Calculated properties

With hybrid DFT (HSE06), we obtain for RaNi4O8 (space group R-3m) a theoretical band gap of 1.6 eV.
With DFT (r2SCAN), we obtain for B2 TmIr (remark: 4f levels left out) a theoretical band gap of 0.0 eV.
With DFT (r2SCAN), we obtain for YMgNiCu (space group F-43m) a theoretical band gap of 0.0 eV.
Calculations on Hf1 K2 Np1 S4 (space group P2/m, No. 10) with hybrid DFT (HSE06) yield a theoretical band gap of 0.0 eV.
With r2SCAN+rVV10, we obtain for TlPbSbCl6 (space group P-31c) a theoretical band gap of 2.8 eV.
With hybrid DFT (HSE06), we obtain for Cu1 Pu1 Se3 Sr1 (space group Cmcm, No. 63) a theoretical band gap of 1.1 eV.
With hybrid DFT (HSE06), we obtain for Cs2 F6 Rb1 Sc1 (space group I4/m, No. 87) a theoretical band gap of 8.8 eV.
Calculations on Ac5 O12 Ta2 (space group C2/m, No. 12) with hybrid DFT (HSE06) yield a theoretical band gap of 1.7 eV.